{"formula": "amorphous Al2O3 with 7.2 OH per nm²", "case": "HfCl4 adsorbed on a full inhibitor layer of ethanol (bound by EtOH + OH* → C2H5O* + H2O; 5.4 per nm²), less one molecule per cell,, 1.11 nm² cell", "xc": "optB88-vdW//r²SCAN+rVV10", "remark": "not checked against measurements; one patch of a glass that a learned potential made; the slab has a lower form", "energy change on adsorption of the intact molecule (negative if bound) [eV]": -1.55}
{"formula": "amorphous Si₃N₄ surface with 4.3 NH₂ nm⁻² and 4.3 NH nm⁻²", "case": "benzotriazole adsorbed, 1.16 nm² supercell", "xc": "optB88-vdW//r²SCAN+rVV10", "remark": "not checked against measurements; one patch of a glass that a learned potential made; the slab has a lower form", "energy change on adsorption of the intact molecule (negative if bound) [eV]": -1.20}
{"formula": "bare TiN(100)", "case": "bis(ethylcyclopentadienyl)ruthenium adsorbed on a full inhibitor layer of ethanol (bound by EtOH → C2H5O* + ½ H2; 6.7 per nm²), less one molecule per cell,, 1.78 nm² cell", "xc": "r²SCAN+rVV10", "remark": "not checked against measurements; its electronic state is in doubt", "energy change on adsorption of the intact molecule (negative if bound) [eV]": -0.74}
{"formula": "amorphous SiO₂ with 4.1×10¹⁴ OH/cm²", "case": "trimethylindium adsorbed on a full inhibitor layer of (dimethylamino)trimethylsilane (bound by SiMe3(NMe2) + H* → SiC3H9* + C2H7N; 2.8 per nm²), 1.45 nm² supercell", "xc": "HSE06-D3(BJ)//r²SCAN+rVV10", "remark": "not checked against measurements; one patch of a glass that a learned potential made; the slab has a lower form", "energy change on adsorption of the intact molecule (negative if bound) [eV]": -0.61}
{"formula": "clean ruthenium (0001) surface", "case": "bis(ethylcyclopentadienyl)ruthenium adsorbed on a full inhibitor layer of acetylacetone (enol) (bound by Hacac → C5H7O2* + ½ H2; 2.5 per nm²), 1.57 nm² supercell", "xc": "r²SCAN+rVV10", "remark": "not checked against measurements", "energy change on adsorption of the intact molecule (negative if bound) [eV]": -0.95}
{"formula": "amorphous HfO₂ with 6.7×10¹⁴ OH/cm²", "case": "HfCl4 adsorbed on a full inhibitor layer of bis(dimethylamino)dimethylsilane (bound by SiMe2(NMe2)2 + H* → SiC4H12N* + C2H7N; 1.7 per nm²), 1.19 nm² supercell", "xc": "optB88-vdW//r²SCAN+rVV10", "remark": "not checked against measurements; includes a rearrangement of the surface; one patch of a glass that a learned potential made", "energy change on adsorption of the intact molecule (negative if bound) [eV]": -2.13}
{"formula": "bare W(110)", "case": "bis(ethylbenzene)molybdenum adsorbed on a full inhibitor layer of pyridine (bound by pyridine → C5H4N* + ½ H2; 4.7 per nm²), less one molecule per cell,, 1.48 nm² cell", "xc": "r²SCAN+rVV10", "remark": "not checked against measurements; a structure isn't fully relaxed", "energy change on adsorption of the intact molecule (negative if bound) [eV]": -1.38}
{"formula": "clean copper (111) surface", "case": "tetrakis(dimethylamido)hafnium adsorbed on a full inhibitor layer of butylphosphonic acid (bound by BuPO3H2 → PC4H10O3* + ½ H2; 5.4 per nm²), less one molecule per cell,, 1.48 nm² supercell", "xc": "optB88-vdW//r²SCAN+rVV10", "remark": "not checked against measurements; the reference layer relaxed to a lower form", "energy change on adsorption of the intact molecule (negative if bound) [eV]": -0.74}
{"formula": "clean molybdenum (110) surface", "case": "tetrakis(dimethylamido)hafnium adsorbed on a full inhibitor layer of 3-hexyne (bound by hexyne → C6H9* + ½ H2; 3.3 per nm²), 1.54 nm² supercell", "xc": "r²SCAN+rVV10", "remark": "not checked against measurements", "energy change on adsorption of the intact molecule (negative if bound) [eV]": -0.76}
{"formula": "Si(100)-(2×1):Cl with one Cl per dimer atom", "case": "aniline adsorbed, 1.18 nm² supercell", "xc": "HSE06-D3(BJ)//r²SCAN+rVV10", "remark": "not checked against measurements", "energy change on adsorption of the intact molecule (negative if bound) [eV]": -0.41}